Simulation summary

MnAlSi(010) surface (Pnma, No. 62), 7.6 Å film by DFT (LDA) (remark: doubtful: it includes the strain energy of another functional's geometry) -> surface energy σ 2.79 J m-2
Zr2S3 (R-3), (11-20) surface, 12.3 Å film by DFT (LDA) (remark: doubtful: it includes the strain energy of another functional's geometry) -> surface energy σ 1.00 J m-2
MoAlN$_{2}$(11$\bar{2}$0) surface (P3m1, No. 156), 7.5 Å film by DFT-r2SCAN -> surface energy σ 1.23 J m-2
lanthanum zinc titanate(010) surface (P2$_{1}$/c, No. 14), 8.4 Å film by r2SCAN+rVV10 -> surface energy σ 1.39 J m-2